DFT results

Task: estimate the r2SCAN+rVV10 result for C4H8N10O6 (P2_1/c, #14).
Answer: mean C Bader volume 5.6 Å3, mean H Bader volume 2.1 Å3, mean O Bader volume 15.8 Å3 and mean N Bader volume 12.0 Å3

Q: What does r2SCAN meta-GGA give for Ta4FeS8 (P6_3/mmc, #194)?
A: The mean Fe Bader volume is 10.6 Å3, the mean Ta Bader volume is 12.9 Å3 and the mean S Bader volume is 21.7 Å3.

Task: estimate the r2SCAN+U+rVV10 result for C18H30Ni2O24Zn (C2, #5).
Answer: mean Zn Bader volume 9.1 Å3, mean Ni Bader volume 8.8 Å3, mean H Bader volume 2.5 Å3, mean C Bader volume 7.9 Å3 and mean O Bader volume 16.3 Å3

Task: estimate the r2SCAN meta-GGA result for Ca2YScS4 (P2/m).
Answer: mean Ca Bader volume 13.0 Å3, mean Y Bader volume 14.9 Å3, mean Sc Bader volume 11.5 Å3 and mean S Bader volume 28.8 Å3

Task: estimate the r2SCAN meta-GGA result for SrCuMnSe3 (P21/m).
Answer: mean Sr Bader volume 19.2 Å3, mean Cu Bader volume 13.1 Å3, mean Mn Bader volume 11.7 Å3 and mean Se Bader volume 30.7 Å3

Q: What does r2SCAN meta-GGA give for BiIrAs (P2_1/c, #14)?
A: The mean Ir Bader volume is 20.2 Å3, the mean Bi Bader volume is 24.1 Å3 and the mean As Bader volume is 19.2 Å3.

Q: What does r2SCAN meta-GGA give for Hf4Mg2CN (P-3m1, #164)?
A: The mean Mg Bader volume is 9.9 Å3, the mean Hf Bader volume is 24.0 Å3, the mean C Bader volume is 14.1 Å3 and the mean N Bader volume is 12.1 Å3.

Q: What does r2SCAN meta-GGA give for Ca3NiAl3Ge2 (P-62m)?
A: The mean Ca Bader volume is 13.4 Å3, the mean Ni Bader volume is 24.8 Å3, the mean Al Bader volume is 16.1 Å3 and the mean Ge Bader volume is 32.7 Å3.